{"compound": "Sr2AlBiO6", "space_group": "I4/m", "system": "neutral O vacancy (6-fold site), 30-atom cell, from the pure elements", "method": "SevenNet-0 (machine-learned potential)", "E_form [eV]": 2.11}